| Crystal | Symmetry | Case | Functional | Remark | Result |
|---|---|---|---|---|---|
| trigonal Al3Ga3N2As4 | P3m1 | - | MACE-MPA-0 (machine-learned potential) | - | ΔEf -0.32 eV atom⁻¹ |
| orthorhombic Ti3TaSi4 | Pmmm | [100] axis strained uniaxially by -0.8% | DFT-LDA | - | average DOS within approximately ±0.2 eV of the Fermi level 0.558 states/eV per atom; strain energy 0.391 meV per atom; uniaxial tensile stress (negative in compression) -1.304 GPa |
| tetragonal SnHfTe4 | I-4 | -1.2% biaxial strain parallel to (001) | DFT (PBE) | - | V/N 40.4 Å^3/atom |
| PtNi3SiGe3 | Pm | - | r2SCAN meta-GGA | doubtful: it includes the strain energy of another functional's geometry | ΔEf -0.35 eV atom⁻¹ |